We ran r2SCAN on intermetallic LiHfAl6 (space group No. 123) and found that its electron occupation of the 5d subshell per hafnium atom is 3.5, its mean energy of the filled hafnium 5d states measured from the Fermi level is -2.76 eV, its electron occupation of the 3p subshell per aluminum atom is 2.2 and its mean energy of the filled aluminum 3p states measured from the Fermi level is -3.90 eV.
When the copper ruthenium iodide CuRuI6 (space group No. 12) is calculated with r2SCAN+U+rVV10, the electron occupation of the 3d subshell per copper atom is 9.7, the mean energy of the filled copper 3d states measured from the Fermi level is -3.24 eV, the electron occupation of the 4d subshell per ruthenium atom is 6.9, the mean energy of the filled ruthenium 4d states measured from the Fermi level is -2.59 eV, the electron occupation of the 5p subshell per iodine atom is 5.1 and the mean energy of the filled iodine 5p states measured from the Fermi level is -2.33 eV.
We ran r2SCAN+rVV10 on C5H8NO4Tl (space group P21) and found that its electron occupation of the 6s subshell per thallium atom is 1.9, its Tl 6s-band center vs. VBM (occupied states) is -2.63 eV, its electron occupation of the 6p subshell per thallium atom is 0.6, its Tl 6p-band center vs. VBM (occupied states) is -2.86 eV, its electron occupation of the 2p subshell per carbon atom is 2.5 and its C 2p-band center vs. VBM (occupied states) is -5.64 eV.
We ran r2SCAN on intermetallic RhPdGa2 (space group No. 123) and found that its electron occupation of the 4d subshell per rhodium atom is 8.4, its mean energy of the filled rhodium 4d states measured from the Fermi level is -3.15 eV, its electron occupation of the 4d subshell per palladium atom is 9.3, its mean energy of the filled palladium 4d states measured from the Fermi level is -3.84 eV, its electron occupation of the 4s subshell per gallium atom is 1.0 and its mean energy of the filled gallium 4s states measured from the Fermi level is -7.89 eV.
We ran r2SCAN+rVV10 on the sodium indium iodide NaIn3I8 (space group No. 12) and found that its electron occupation of the 5s subshell per indium atom is 1.3, its In 5s-band center vs. VBM (occupied states) is -4.33 eV, its electron occupation of the 5p subshell per indium atom is 1.4, its electron occupation of the 5p subshell per iodine atom is 5.3 and its I 5p-band center vs. VBM (occupied states) is -1.82 eV.
When intermetallic Sc4CoIr2Zn (space group No. 166) is calculated with r2SCAN, the electron occupation of the 3d subshell per scandium atom is 2.0, the mean energy of the filled scandium 3d states measured from the Fermi level is -2.29 eV, the electron occupation of the 3d subshell per cobalt atom is 7.9, the mean energy of the filled cobalt 3d states measured from the Fermi level is -1.93 eV, the electron occupation of the 5d subshell per iridium atom is 8.1 and the mean energy of the filled iridium 5d states measured from the Fermi level is -2.93 eV.
When CsSc(HPO4)2 (space group P21/c) is calculated with r2SCAN, the electron occupation of the 5p subshell per cesium atom is 6.0, the Cs 5p-band center vs. VBM (occupied states) is -5.99 eV, the electron occupation of the 3d subshell per scandium atom is 1.1, the Sc 3d-band center vs. VBM (occupied states) is -3.28 eV, the electron occupation of the 1s subshell per hydrogen atom is 0.3 and the H 1s-band center vs. VBM (occupied states) is -7.47 eV.
We ran r2SCAN on La2PdZn (space group P21/m) and found that its electron occupation of the 3d subshell per zinc atom is 9.9 and its mean energy of the filled zinc 3d states measured from the Fermi level is -7.35 eV.